Calculated properties

shorted capacitor of tetragonal (P42/nmc) Hf0.5Zr0.5O2 (100) between RuAl(110) electrodes, 8 cation planes thick, ordered alloy, clamped to the polar phase's lattice, pseudocubic indices, fourfold axis in the plane along the polar phase's long axis, CsCl-type RuAl strained to fit the film, abrupt single-domain model, at the narrower of its two interfaces | r2SCAN+rVV10 (remark: not checked against measurements) | areal density of contacts from the film's Zr to the electrode's Al: 6.3 per nm² | shortest length of contacts from the film's Zr to the electrode's Al: 2.94 Å | mean length of contacts from the film's Zr to the electrode's Al: 3.09 Å | areal density of contacts from the film's Hf to the electrode's Al: 6.3 per nm² | shortest length of contacts from the film's Hf to the electrode's Al: 3.02 Å | mean length of contacts from the film's Hf to the electrode's Al: 3.23 Å